gaseous WI5, name: tungsten pentaiodide by ωB97X-D3(BJ) → charge on the W atom from Hirshfeld population analysis (HPA) 0.22 e, minimum Hirshfeld charge on a single I atom -0.08 e, highest Hirshfeld charge on any I atom 0.09 e, Hirshfeld spin population on the W atom 0.83, lowest Hirshfeld spin population on a single I atom -0.01, maximum Hirshfeld Nα − Nβ on one I atom 0.05
InP, phosphorus–indium divacancy, charge-state-specific ground-state geometry by DFT (r2SCAN) → minimum principal component of the elastic dipole tensor, charge state +1, Fermi level at the valence band maximum (positive for expansion) -0.8 eV, second-largest principal value of the elastic dipole tensor Pij at q = +1 with the Fermi level at the valence band edge (positive sign for expansion) 1.3 eV, P1 in the +1 charge state for EF = Ev (elastic dipole principal values ordered P1 ≥ P2 ≥ P3, positive for dilatation of the crystal) 3.5 eV
reaction TiCpN* → TiN* + (Cp)* on N/Ti-terminated TiN(100) by r2SCAN+rVV10//rev-vdW-DF2 (remark: the same calculation in rev-vdW-DF2 missed its lab check) → activation barrier relative to the adsorbed reactant 1.73 eV
gas-phase reaction SiHMe(OEt)2 + H2O → SiMe(OH)(OEt)2 + H2 by PBE0-D3(BJ) (remark: not checked against measurements; the barrier from the reactants' complex may be much higher) → one-step enthalpic barrier at 298 K, measured from the isolated reactants 119.6 kJ mol⁻¹, entropy of the transition state relative to the separated reactants at 298 K and 1 bar, single step -165 J/(mol K)